DFT results

With transition-state theory on PBEsol with r2SCAN+rVV10's prefactor, we obtain for a single W adatom on the Cu(100) surface alloy with 25 at.% Ag in the outermost layer (remark: not checked against measurements; the adatom is metastable, as it's lower once it enters or rearranges the surface; the added element's arrangement is assumed; the prefactor is assumed, and may be tenfold off) a rate per path of exchange with a surface atom (25 °C) of 7.4e+06 s⁻¹, a rate per path of exchange with a surface atom (100 °C) of 1e+08 s⁻¹, a rate per path of exchange with a surface atom (250 °C) of 2e+09 s⁻¹ and a rate per path of exchange with a surface atom (400 °C) of 1e+10 s⁻¹.